Within rev-vdW-DF2//r2SCAN+rVV10, the etch step (*O)3Zr(OH) + HF(g) + H2O(g) → (*O)3ZrF + H2O(g) + H2O(g) (HF replacing OH, with H2O as the proton's relay; Zr in place of the reacting Si atom) on hydroxylated α-cristobalite SiO2(101) (4.9 OH/nm², single silanols) (1.63 nm² surface cell) (remark: not checked against measurements; a lower adsorbed state, with the proton already passed, may exist) is found to have a co-adsorption energy of both molecules before reaction (negative if bound) of -1.25 eV.